Ho<sub>3</sub>Ag<sub>4</sub>Sn<sub>4</sub> (space group No. 71); r²SCAN; E<sub>f</sub> -0.52 eV/atom
double perovskite Ca<sub>2</sub>MgWO<sub>6</sub>; r²SCAN; E<sub>f</sub> -3.01 eV/atom